Calculated properties

- (010) Au2 Ca3 Sr4 surface (C2/m), 6.2 Å thin film: r2SCAN density of states within about 0.2 eV of the Fermi level 0.942 states/eV per atom
- Ta7Nb (I4/mmm), (100) surface, 9.3 Å film: LDA (remark: doubtful) density of states within about 0.2 eV of the Fermi level 1.417 states/eV per atom
- Pd5 Se2 Sn1 (I4/mmm), 2D slab, layer count 2: BEEF-vdW density of states within about 0.2 eV of the Fermi level 0.541 states/eV per atom
- Ca1 Cu2 Ga4 Y1 (Amm2): LDA density of states within about 0.2 eV of the Fermi level 0.316 states/eV per atom
- (10-10) Al3 Co2 Hf3 Rh1 surface (P-62m), 5.9 Å thin film: PBEsol (remark: doubtful) density of states within about 0.2 eV of the Fermi level 0.989 states/eV per atom
- (10-10) Ag1 Cu2 Sb2 Sr1 surface (P-3m1), 15.2 Å thin film: WC density of states within about 0.2 eV of the Fermi level 0.443 states/eV per atom
- (101) Nb3 Pd2 surface (I4/mmm), 8.3 Å thin film: HSE06 density of states within about 0.2 eV of the Fermi level 0.670 states/eV per atom
- (100) Co1 Ni1 Ti1 Zn1 surface (I-4m2), 5.8 Å thin film: HSE06 density of states within about 0.2 eV of the Fermi level 0.562 states/eV per atom
- HfTiN2 (I41/amd), (001) surface, 8.7 Å film: r2SCAN density of states within about 0.2 eV of the Fermi level 0.437 states/eV per atom
- (100) Pd1 Si3 Sr1 surface (I4mm), 4.3 Å thin film: r²SCAN+SOC density of states within about 0.2 eV of the Fermi level 0.500 states/eV per atom
- C1 Hf3 N4 Zr2 (I4mm): r2SCAN density of states within about 0.2 eV of the Fermi level 0.282 states/eV per atom, shear modulus (Hill average) 173.1 GPa, Young's modulus (Hill average) 426.7 GPa, elastic constant C11 485.8 GPa, elastic constant C12 192.0 GPa, elastic constant C13 122.7 GPa
- Fe3 Pd1 Pt2, (101) thin film, ~10 Å slab cut parallel to the {301} planes of the tetragonal parent structure: r2SCAN density of states within about 0.2 eV of the Fermi level 0.609 states/eV per atom, spin polarisation near the Fermi level -49.76 %, largest spin moment on one atom 3.347 μB
- (110) Cu4 Pd1 Y5 surface (P4/mmm), 4.9 Å thin film: PBEsol (remark: doubtful) density of states within about 0.2 eV of the Fermi level 1.070 states/eV per atom
- (110) Co2 Pt3 surface (I4/mmm), 3.8 Å thin film: HSE12s density of states within about 0.2 eV of the Fermi level 0.370 states/eV per atom, spin polarisation near the Fermi level -26.37 %, largest spin moment on one atom 2.627 μB
- (010) Cu2 In1 S2 Se1 surface (Cc), 11.6 Å thin film: r2SCAN density of states within about 0.2 eV of the Fermi level 0.585 states/eV per atom
- (100) Mg1 Sc2 Sn2 surface (P4/mbm), 11.1 Å thin film: v2-sregTM density of states within about 0.2 eV of the Fermi level 0.624 states/eV per atom